DFT results

Compound, Symmetry, Case, Method, Remark, Result
amorphous InGaZnO4 (cooled at 270 K/ps), -, "O atom (bonded to 2 Ga and 1 Zn; 3.60 Å from the defect) at interstitial H (charge +1; as a hydroxyl; nearest metals In at 2.5 Å, Zn at 2.5 Å, Zn at 2.7 Å, Zn at 2.7 Å and In at 2.7 Å)", LAK on r²SCAN geometries, "such values missed their lab check; a learned potential made the glass; the sign means little, as η is near 1", nuclear quadrupole coupling constant C_Q of ¹⁷O 3.91 MHz
SiO₂/Si(001) stack (structure 2), -, "Si atom (bonded to 1 H at 1.50 Å, 1 O at 1.74 Å and 3 Si at 2.39 to 2.50 Å; bonded to the added H; 0.8 Å into the Si from the interface) at interstitial H (charge -1; at the interface) in a stack", PBEsol ΔSCF on HSE06 geometries, atoms' shifts narrowly missed their lab check; one small model of the interface; the frozen core made Si's shifts 12% too large in test molecules, "Si 2p chemical shift relative to the same atom in the absence of the defect -0.72 eV; Si 2p ΔBE, initial-state part (with defect minus without, same atom) -0.76 eV; final-state (screening) contribution to the Si 2p binding energy shift relative to the same atom in the defect-free structure 0.04 eV"
bare (110)-oriented molybdenum surface, -, "Cl atom (bonded to 3 Mo of the surface) of the adsorbed product of the step SiCl4 → SiCl3* + Cl*, surface coverage 0.89 nm⁻²", PBEsol ΔSCF on r²SCAN+rVV10 geometries, not checked against measurements; the product may have lower forms, Cl 2p3/2 core-level shift (CLS) from Cl bound to Si in gas-phase SiCl₄ after conversion to the vacuum scale by adding the adsorbate-free surface's work function -2.51 eV
clean NiAl(110) surface, -, "surface Ni atom (bonded to H, 6 Al and 3 Ni, and to As of the adsorbate; level with the adsorbate-free surface's top heavy atom; one of 2 alike) beside reacted AsH3 (split into AsH (on Al and Ni) and 2 × H (on Ni)), surface coverage 1.08 nm⁻²", r²SCAN+rVV10, other products may be lower, bond distance R(Ni–H) 1.63 Å; smallest bonded Ni–Al distance 2.36 Å; longest Ni–Al bond length 2.73 Å; d_min(Ni–Ni) 2.57 Å; maximum Ni–Ni bond length 2.86 Å; bond length between surface Ni and adsorbate As 2.32 Å
ZrIr, "Cmcm, #63", "relaxed using the r2SCAN functional, a the shortest axis and b the longest", GGA-PBEsol, -, ballistic conductance per unit area across the (001) plane 0.366 ×10¹⁵ S/m²; ballistic conductance per unit area across the (100) plane 0.612 ×10¹⁵ S/m²; ballistic conductance per unit area across the (010) plane 0.228 ×10¹⁵ S/m²; ballistic conductance per unit area across the (110) plane 0.605 ×10¹⁵ S/m²; ballistic conductance per unit area across the (101) plane 0.555 ×10¹⁵ S/m²; ballistic conductance per unit area across the (011) plane 0.361 ×10¹⁵ S/m²
SiBr₂I₂ → SiBr₂I + I (gas phase), -, -, ωB97M-V//ωB97X-D3(BJ), not checked against measurements, BDE at 0 K 2.88 eV
tBuOH adsorbed on bare α-Al2O3(0001), -, "coverage 0.73 per nm², intact", r²SCAN+rVV10, -, ΔE_ads (negative means binding) -1.88 eV
OH-covered wurtzite CoO(0001) (5.7 bridging OH/nm²) as a model for the native oxide on Co, -, "reaction [C4H9S]* + HfCl4 → Cl* + [C4H9S]HfCl3 at a full inhibitor layer of butanethiol (bound by BuSH + OH* → C4H9S* + H2O; 5.7 per nm²), less one molecule per cell,, 1.40 nm² supercell", rev-vdW-DF2//r²SCAN+rVV10, not checked against measurements; this method nearly closes the oxide's gap, energy of the separated products relative to the separated reactants 1.26 eV
substitutional Cu on the Ta site in amorphous Ta₂N, -, "sample mean, one value per site", r²SCAN, not checked against measurements; a learned potential made the glass, substitution energy with bulk Cu and bulk Ta as reference states 1.54 eV
the reaction Rh(hfac)(CO)2(g) + 5/2 chd(g) → Rh(s) + 5/2 C6H6(g) + 2 CF3CHO(g) + 2 CO(g) + CH4(g), -, "chd: 1,3-cyclohexadiene, hfac: hexafluoroacetylacetonate", ωB97M(2) with measured sublimation enthalpies, the same calculation in ωB97M-V missed its lab check, reaction enthalpy ΔH at T = 298 K -0.23 eV
gas-phase dissociative ionization e⁻ + Mo(NtBu)(NH2) → Mo(NtBu) + NH2⁺ + 2 e⁻, -, -, B2GP-PLYP-D3(BJ)//ωB97X-D3(BJ), not checked against measurements; a ground state's spin is unsure; spin-contaminated, thermochemical threshold at 0 K 15.14 eV
amorphous Al2O3 on monolayer MoS2, -, O atom (bonded to 3 Al at 1.72 to 1.82 Å; 2.4 Å from the defect's centre; 2.6 Å into the amorphous Al2O3 from the interface) at an O dangling bond (backed by one Al) (charge -1; 1.3 Å into the amorphous Al2O3 from the interface) in a stack, r²SCAN ΔSCF on HSE06+D3(BJ) geometries, atoms' shifts narrowly missed their lab check; one small model of the interface, "O 1s BE shift (reference: mean peak position inside the amorphous Al₂O₃, defect absent) -0.11 eV"